DFT results

HfZr2C2 [C2/c], (10-1) facet, slab: large / the study of adsorption in BEEF-vdW (on RPBE's structures) / BEEF-vdW ensemble spread in ΔE_ads(CO): 0.42 eV
Zr3CBi [Cmcm], (010) facet / the study of adsorption in BEEF-vdW (on RPBE's structures) / BEEF-vdW ensemble spread in ΔE_ads(CO): 0.34 eV